## cubic TiPbO3 (Pm-3m), optimization started from an orthorhombic Pmmm cell
PBE results
structural energy difference relative to the P4mm form: 34.00 meV atom⁻¹

## cubic TiBaO3 (Pm-3m), relaxed from Pm-3m
rigid-ion Morse (force field) results
structural energy difference relative to the P4mm form: 0.00 meV atom⁻¹